WSeTe, sheet, bilayer, 0° twist, Te atop Se
functional: PET-MAD-S 1.6+D3(BJ) (machine-learned potential)
binding energy of the two layers: 0.296 J/m²

ordered In0.5Ga0.5S0.5Se0.5, sheet, bilayer, 0° twist, Se atop In
functional: PBE+D3(BJ)
binding energy of the two layers: 0.292 J/m²

ordered TiSi0.5Ge0.5 (space group Pmmm)
functional: r2SCAN meta-GGA
remark: doubtful: it includes the strain energy of another functional's geometry
energy of formation: -0.49 eV/atom

ordered GeS1.5Se0.5 (space group P3m1)
functional: PBE+D3(BJ)
volume: 20.0 Å³/atom

SnPbSSe (space group P3m1), periodic 3/3 multilayer
functional: GGA-PBEsol
density: 6.757 g/cm³
mean distance to the nearest neighbour: 2.857 Å
lattice constant a: 4.074 Å
lattice constant c: 22.41 Å
mean distance from Pb to its 6 nearest neighbours: 3.036 Å
mean distance from Sn to its 6 nearest neighbours: 2.985 Å

ordered ScVAl0.5Ga0.5As (space group Pm), periodic 1/1 multilayer
functional: GGA-PBEsol
volume: 16.2 Å³/atom

MnPtPdNi (space group Pmmm)
functional: GGA-PBE
remark: doubtful: it includes the strain energy of another functional's geometry
energy of formation: -0.20 eV/atom

Pb3CdTe2Se2 (space group P2_1/m), periodic 2/2 multilayer
functional: HSE06@PBE
calculated band gap: 0.87 eV